Within r2SCAN+rVV10, Cd2I8Pt (C2/m) is found to have an average volume per atom of 38.4 Å³ per atom.

KLiWS4 (P21/m) was studied in r2SCAN+rVV10, where its NN W–S separation equals 2.18 Å, its NN Li–S separation equals 2.50 Å and its NN K–S separation equals 3.18 Å.